Computed values

double perovskite FeCoLa$_2$O$_6$(10$\bar{1}$4) (#148), 2 O termination above La$_2$CoFeO$_2$; r2SCAN+U; calculated surface gap: 1.91 eV
ZrCa$_2$Si$_4$O$_{12}$(010) (#11), a half-occupied layer of CaO$_2$ termination above Si$_2$O; r2SCAN; calculated surface gap: 3.77 eV
YLaS$_3$(10$\bar{1}$) (#11), S (out of LaS) termination above S, Y, La (out of LaS) and S; r2SCAN; calculated surface gap: 0.77 eV
PbTl$_2$GeS$_4$(30$\bar{2}$) (#14), S (out of TlPbGeS$_3$) termination above a half-occupied layer of TlS, Tl$_{0.5}$Pb$_{0.5}$Ge$_{0.5}$S$_{0.5}$ (out of TlPbGeS$_3$), Tl$_{0.5}$Pb$_{0.5}$Ge$_{0.5}$S$_{2.5}$ (out of TlPbGeS$_3$), a half-occupied layer of TlS, TlS, TlPbGeS$_2$ (out of TlPbGeS$_3$) and TlPbGeS$_3$; r2SCAN+rVV10; calculated surface gap: 1.99 eV
MgZnCoF6 (P-31c), (10-10) surface, ending in ZnCoF4 over Mg2F4; r2SCAN+U; calculated surface gap: 3.52 eV
TaCrGaO$_6$(110) (#102), 3 O termination above Ga$_2$Cr$_2$Ta$_2$O$_6$; r2SCAN; calculated surface gap: 0.22 eV
GaAl2P3 (Cc), (010) surface, ending in GaAlP2 over Al2P2; r2SCAN; calculated surface gap: 1.40 eV
BeRb$_2$F$_4$(010) (#62), F termination above Rb$_2$BeF$_2$; r2SCAN; calculated surface gap: 6.77 eV
Gd2Zn(SO4)2(TeO3)2 (P-1), (010) surface, ending in O over O and OTe; r2SCAN; calculated surface gap: 4.24 eV
BiGeTe$_3$(0001) (#162), 3 Te termination above Ge; r2SCAN+rVV10; calculated surface gap: 0.49 eV
ZnFe2(AsO4)2(OH)2 (P21/c), (001) surface, ending in O over half a plane of Fe2O2 and AsO; r2SCAN+U; calculated surface gap: 2.54 eV
Ga$_2$Ge$_2$O$_7$(010) (#14), O termination above O and Ga; r2SCAN; calculated surface gap: 2.87 eV